## zincite (zinc monoxide), oxygen self-interstitial (O_i), charge +1, spin 1/2, about C1 symmetry, nucleus: Zn with 4 O at 1.97 to 1.98 Å, 2.92 Å from the atom with the most spin
HSE06 results
⁶⁷Zn quadrupolar coupling constant CQ: -2.09 MHz
asymmetry parameter η: 0.68
Voronoi atomic spin population ρ: 0.000 electrons
atomic d spin population ρd (PAW sphere): 0.001 electrons

## indium gallium zinc oxide (InGaZnO4) (P2/m), silicon–lithium complex (Si_Ga–Li_Zn), Ga and Zn ordered in rows, charge +1, spin 1/2, about C1 symmetry, nucleus: Zn with 4 O at 1.97 to 2.03 Å, 2.03 Å from the atom with the most spin
r²SCAN on HSE06 geometries results
⁶⁷Zn quadrupolar coupling constant CQ: 12.2 MHz
Voronoi atomic spin population ρ: 0.003 electrons